Calculated properties

r2SCAN+rVV10 predicts that CdMnTe₂ in I-42d has a formation energy of -0.53 eV/atom.